Simulation summary

Q: What does DFT (r2SCAN) give for orthorhombic ScNbCo2Sb2 (Pmn21, no. 31)?
A: The C11 is 253 GPa, the C12 is 101 GPa, the C13 is 74.1 GPa, the C22 is 248 GPa, the C23 is 74.4 GPa and the C33 is 281 GPa.

Q: What does r2SCAN+U and HSE06 give for orthorhombic KNiPO4 (Pna21, no. 33)?
A: The C11 is 90.5 GPa, the C12 is 45.1 GPa, the C13 is 35.3 GPa, the C22 is 87.4 GPa, the C23 is 46.1 GPa and the C33 is 99.3 GPa.

Task: estimate the DFT (r2SCAN) result for monoclinic Cu2CdSiSe2S2 (C2, no. 5).
Answer: C46 -0.6 GPa

Q: What does r2SCAN+rVV10 and r2SCAN give for trigonal GaAlTeS (P3m1, no. 156)?
A: The C11 is 97.0 GPa, the C12 is 25.2 GPa, the C13 is 11.0 GPa, the C33 is 27.3 GPa, the C44 is 7.4 GPa and the C14 is 4.4 GPa.